Computed values

Within a collision-limit estimate on r2SCAN-D4//PBE0-D3(BJ), the gas-phase reaction Cd(OH) → Cd + OH (remark: not checked against measurements) is found to have an upper-limit estimate of log10(k_∞ / s⁻¹) at T = 200 °C of -2.1, an upper-limit estimate of log10(k_∞ / s⁻¹) at T = 300 °C of 0.8 and an upper-limit estimate of log10(k_∞ / s⁻¹) at T = 400 °C of 2.9.
Within r2SCAN (VASP), Al substituting for Ga at the (111) coherent twin boundary in GaAs [F-43m, No. 216] (rotation twin, q = 0) is found to have a defect relaxation volume away from the fault, in the bulk-like region of 0.2 Å^3.
H2 adsorbed on AlN(0001), with NH2 on three in four of the top Al atoms and NH3 on the rest, carrying the product of N-H* + Ru(EtCp)2 → N-Ru(EtCp)* + EtCpH (1.00 nm² slab cell, gas phase at 10 Pa) was studied in transition-state theory on optB88-vdW//r2SCAN+rVV10 (remark: not checked against measurements; the polar slab has an unscreened field; the precursor's own reaction is doubtful; the reference surface relaxed to a lower form), where its log10 θ_mol,eq (fractional, non-reactive) at 250 °C equals -7.0.
Within r2SCAN+rVV10, (CH3)2AlCl adsorbed on the Si(111) surface with each topmost Si bonded to a single H (adsorbed without dissociation, 0.87/nm²) is found to have a shortest Al-H bond length between adsorbate and surface of 2.01 angstrom and a largest adsorption-induced change in Al-Cl bond length of 0.022 angstrom.
Within PBEsol on HSE06 geometries, an O vacancy with 2 N in place of 2 O beside it (charge +2; 1.2 Å into the amorphous Al2O3 from the interface; nearest its centre are Al at 1.3 Å, N at 1.6 Å and N at 1.8 Å) in a stack of a-Al2O3/a-InGaZn4O7 stack (remark: atoms' shifts narrowly missed their lab check; one small model of the interface; includes a wider rearrangement of the stack) is found to have a defect-induced O 1s BE shift in the initial-state approximation (one atom, 4.4 Å from the defect center) of 0.27 eV.
wurtzite AlN with 4.17% In and 4.17% Gd on the cation sublattice (fully relaxed Al44In2Gd2N48 supercell, one special quasi-random structure) was studied in HSE06 (remark: the same calculation in r2SCAN+rVV10 missed its lab check), where its in-plane optical dielectric constant (perpendicular to c) equals 4.36 and its ion-clamped dielectric constant parallel to c equals 4.52.
the surface step CH3CH(CH3)NC(CH3)NC(CH2)CH3* + O* → CH3CH(CH3)NC(CH3)NC(CH2)CH2* + OH* on the (111) face of copper was studied in harmonic transition-state theory on optB88-vdW//rev-vdW-DF2 (remark: the same calculation in rev-vdW-DF2 missed its lab check on barriers), where its log10 k_fwd (s⁻¹ per site, unit coverages) at 200 °C equals 9.1, its log10 k_fwd (s⁻¹ per site, unit coverages) at 300 °C equals 9.7, its log10 k_fwd (s⁻¹ per site, unit coverages) at 400 °C equals 10.0 and its log10(k_rev/s⁻¹) at 300 °C, per site at unit coverages equals 7.9.
Within r2SCAN, the Σ11 (332)[1-10] symmetric tilt grain boundary in CsCl-type NiAl (remark: not checked against measurements) is found to have a work of separation of the interface of 3.31 J/m2.
CH3NCH on the (111) surface of molybdenum was studied in r2SCAN+rVV10//rev-vdW-DF2 (remark: the same calculation in rev-vdW-DF2 missed its lab check), where its E_form (ref. CH4(g), NH3(g), H2(g)) equals 1.40 eV.
Within r2SCAN+rVV10, a B atom (in BCl2; bonded to 2 Cl, and to N of the surface) of reacted BCl3 (split into BCl2 (on N and Si) and Cl (on Si)) on bare β-Si3N4(0001) (coverage 0.67 per nm²) (remark: the surface is metastable, as it has a lower form; other products may be lower) is found to have a shortest B–Cl bond length of 1.74 angstrom, a maximum bond distance r_max(B–Cl) of 1.85 angstrom, an adsorbate–surface B–N bond length of 1.39 angstrom and a height z (z = 0 at the top heavy atom of the adsorbate-free surface) of 1.0 angstrom.
Within LAK on r2SCAN geometries, an O atom (neighbours Ga at 1.87 Å (which has 4 O), In at 2.09 Å (5 O), In at 2.10 Å (4 O); 2.35 Å from the defect) at an O vacancy (charge 0; the missing O was bonded to 3 In; nearest metals In at 1.7 Å, In at 2.1 Å, In at 2.1 Å, In at 3.1 Å and In at 3.6 Å) in amorphous In-Ga-Zn oxide (In:Ga:Zn = 10:1:1) (remark: such values missed their lab check; a learned potential made the glass) is found to have an electric quadrupole coupling constant C_Q of the O-17 nucleus of 3.81 MHz and a quadrupolar asymmetry of 0.09.
Within RPBE//rev-vdW-DF2, the reaction Ru(acac)2(CO)2* → Ru(acac)2(CO)* + CO* on Ru(0001) (acac: acetylacetonate) (remark: this method puts whole depositions too far uphill) is found to have a reaction energy E_rxn, non-interacting separate adsorbates of -0.73 eV.